Calculated properties

r2SCAN+rVV10 predicts that C10H8CdN2O4S in P-421m has an electron effective mass of 8.40 m_e. r2SCAN shifted to the HSE06 gap predicts that HoB12H12 in C2/c, monoclinic has a zero-frequency electronic refractive index of 1.96, a high-frequency dielectric constant ε∞ of 3.85, a n at 589 nm of 1.84, a double refraction at long wavelengths of 0.055, a birefringence at 589 nm of 0.297 and a direct absorption onset at α = 1 μm⁻¹ of 1.63 eV. r2SCAN+U+rVV10 gives CrBr2Cl in C2/m, monoclinic an elastic stiffness constant C11 of 61.5 GPa, an elastic stiffness constant C12 of 15.5 GPa, an elastic stiffness constant C13 of 5.6 GPa, an elastic stiffness constant C22 of 74.1 GPa, an elastic stiffness constant C23 of 5.0 GPa and an elastic stiffness constant C33 of 26.0 GPa. r2SCAN+rVV10 shifted to the HSE06 gap gives LaUO2I2 in P4mm, tetragonal a calculated onset–gap separation (E_onset − E_gap) of 0.33 eV, a direct absorption onset at α = 10 μm⁻¹ of 2.40 eV, a direct-transition absorption coefficient α(589 nm) of 0.32 per μm and an ideal PCE at 0.5 μm absorber thickness (direct transitions only) of 16.6 %. DFT (r2SCAN) gives LiPaVS4 in Imma a net magnetization of 0.0 μB/atom. DFT (r2SCAN) gives Ti8Cu3Zn in P4/mmm, tetragonal an elastic stiffness constant C11 of 211 GPa, an elastic stiffness constant C12 of 67.3 GPa, an elastic stiffness constant C13 of 115 GPa, an elastic stiffness constant C33 of 165 GPa, an elastic stiffness constant C44 of 101 GPa and an elastic stiffness constant C66 of 48.1 GPa. r2SCAN+rVV10 gives Ba2ZnSnTe5 in Cmc21 a minimum Zn–Te interatomic distance of 2.54 angstrom, a minimum Sn–Te interatomic distance of 2.89 angstrom and a minimum Ba–Te interatomic distance of 3.43 angstrom. DFT (r2SCAN) predicts that wurtzite aluminum arsenide has an Al 3p orbital occupancy per atom of 1.7, an As 4s orbital occupancy per atom of 1.4, an occupied As 4s band center relative to the valence band maximum of -10.79 eV, an As 4p orbital occupancy per atom of 3.9 and an occupied As 4p band center relative to the valence band maximum of -2.60 eV. DFT (r2SCAN) gives Ti3Fe4Ge2Si2 in Immm a Curie point Tc of 551 K, a T_ord (mean field) of 946 K, a Curie–Weiss temperature of 946 K and a magnon bandwidth of 490 meV. r2SCAN+rVV10 gives C22H32MnN12O10 in P-1, triclinic an energy separation to the next valence band of the same spin of 0.17 eV and a separation of the valence-band edges of the two spin channels of 1.64 eV. r2SCAN shifted to the HSE06 gap gives Ba4Ta2O9 in P-3c1 a zero-frequency electronic refractive index of 1.93, a high-frequency dielectric constant ε∞ of 3.73, a n at 589 nm of 1.97, a double refraction at long wavelengths of 0.070, a birefringence at 589 nm of 0.075 and a νd of 39. DFT (r2SCAN) gives La2Ni3Si in P63/mmc, hexagonal a Drude plasma frequency of 2.16 eV, a vF,rms of 2.19 ×10⁵ m/s, an interconnect figure of merit ρλ of 26.7 ×10⁻¹⁶ Ω m², an ωp,min of 1.98 eV, a largest principal value of ωp of 2.47 eV and a ρλ along the most favorable axis of 21.0 ×10⁻¹⁶ Ω m². hybrid DFT (HSE06) gives CH6MnN10 in P21/c a calculated band-gap energy of 4.0 eV. r2SCAN+rVV10 gives RuI2Cl in Amm2 a L* of 62, a CIE 1976 a* coordinate of -2, a b* of -1 and a chroma C* of 3. DFT (r2SCAN) predicts that Ho12Pt7In in I4/mcm, tetragonal has a heat of formation of -1.1 eV/atom. r2SCAN+U+rVV10 gives bismuth manganese oxynitrate in P312, trigonal a bulk modulus B0 of 100 GPa.